First-principles data

Compound & Space group & System & Functional & Remark & ω$_{max}$(Γ) [cm-1] \\
\hline
chalcopyrite copper gallium ditelluride & I$\bar{4}$2d & under uniaxial strain of -1.5% in the [110] direction & r2SCAN & without LO-TO splitting & 208 \\
Sn$_{4}$Cu & Ccce & under uniaxial strain of +2% in the [010] direction & PBEsol & without LO-TO splitting & 153 \\
Pd$_{2}$SrSiP & I4mm & - & PBEsol & without LO-TO splitting & 356 \\
HfMoPt4 & Pmmm & - & r2SCAN & without LO-TO splitting & 193 \\